Computed values

When a neutral vacant La site (Va_{La}) in La2Pd3AuAs4 (P-4m2) (30-atom cell, from the pure elements) is calculated with r2SCAN meta-GGA, the E_form is 4.60 eV. When a neutral Si-on-Co antisite in ThCr2Si2-type SrCo2Si2 (I4/mmm) (25-atom cell, from the pure elements) is calculated with HSE06 hybrid DFT (remark: doubtful: it includes the strain energy of another functional's geometry), the E_form is 1.38 eV.